Computed values

compound, symmetry, system, functional, result
SnZnSSe, R3m, "nanosheet, 1 monolayer", rev-vdW-DF2, average nearest-neighbor distance 2.500 Å; thickness t measured between outermost atomic centres 4.912 Å; cell length a 3.889 Å
ZnTeO4(100) surface, Pnma, d_slab = 4.9 Å, DFT-PBE, average nearest-neighbor distance 1.892 Å; vertical distance between the film's topmost and bottommost nuclei 4.024 Å; minimum nearest-neighbour distance 1.860 Å
In2Sn intermetallic, C2/m, "(010)-oriented surface, d_slab = 6.7 Å", DFT-PBEsol, average nearest-neighbor distance 3.152 Å; vertical distance between the film's topmost and bottommost nuclei 4.975 Å; minimum nearest-neighbour distance 3.069 Å
titanium tin selenide TiSnSe4, P2/m, "nanosheet, 2 monolayers", PBE+D3(BJ), average nearest-neighbor distance 2.592 Å; thickness t measured between outermost atomic centres 9.191 Å; average interlayer distance d 6.005 Å
BiSbTe3, R3m, "nanosheet, 1 monolayer", PBE+D3(BJ), average nearest-neighbor distance 3.051 Å; thickness t measured between outermost atomic centres 7.499 Å; cell length a 4.293 Å
CsCl-type RuSi(110) surface, -, d_slab = 4.2 Å, DFT-PBE, average nearest-neighbor distance 2.472 Å; vertical distance between the film's topmost and bottommost nuclei 2.016 Å; minimum nearest-neighbour distance 2.472 Å
Ge4Si3C, P3m1, "(11-20) surface, 5.7 Å film", DFT-PBE, average nearest-neighbor distance 2.236 Å; vertical distance between the film's topmost and bottommost nuclei 4.688 Å; minimum nearest-neighbour distance 1.574 Å
WGeSi, -, "thin (100)-oriented layer, approx. thickness 8 Å, Ta instead of the outermost Ge", DFT-PBEsol, average nearest-neighbor distance 2.586 Å; thickness t measured between outermost atomic centres 6.844 Å; distance from a substituted site to the nearest host atom in the film 2.637 Å
SbGaSe2Te, C2/m, "nanosheet, 1 monolayer", PBE+D3(BJ), average nearest-neighbor distance 2.698 Å; thickness t measured between outermost atomic centres 6.956 Å; cell length a 3.881 Å; cell length b 6.886 Å
TiCrN2, P4/mmm, "(110) surface, 4.2 Å film", DFT-PBE, average nearest-neighbor distance 2.032 Å; vertical distance between the film's topmost and bottommost nuclei 2.169 Å; minimum nearest-neighbour distance 1.982 Å
ordered Sn0.5Ge0.5O2(010) surface, P21/c, d_slab = 4.6 Å, DFT-PBEsol, average nearest-neighbor distance 1.881 Å; vertical distance between the film's topmost and bottommost nuclei 4.319 Å; minimum nearest-neighbour distance 1.828 Å
Fe4Ni intermetallic, I4/m, "(110)-oriented surface, d_slab = 13.5 Å", DFT-PBE, average nearest-neighbor distance 2.449 Å; vertical distance between the film's topmost and bottommost nuclei 12.44 Å; minimum nearest-neighbour distance 2.418 Å
monoclinic ZrO2, P21/c, "(001) surface, 7.8 Å film", DFT-r2SCAN, average nearest-neighbor distance 2.003 Å; vertical distance between the film's topmost and bottommost nuclei 7.226 Å; minimum nearest-neighbour distance 1.977 Å
hafnium tantalum silicide HfTa2Si6, C222, "(001)-oriented surface, d_slab = 13.3 Å", DFT-r2SCAN, average nearest-neighbor distance 2.577 Å; vertical distance between the film's topmost and bottommost nuclei 11.23 Å; minimum nearest-neighbour distance 2.550 Å
B2 ZrOs(110) surface, -, d_slab = 13.9 Å, DFT-PBE, average nearest-neighbor distance 2.781 Å; vertical distance between the film's topmost and bottommost nuclei 11.70 Å; minimum nearest-neighbour distance 2.673 Å
scandium yttrium aluminum nitride ScYAlN3, P3m1, "(11-20)-oriented surface, d_slab = 6.3 Å", DFT (LDA), average nearest-neighbor distance 1.992 Å; vertical distance between the film's topmost and bottommost nuclei 5.197 Å; minimum nearest-neighbour distance 1.847 Å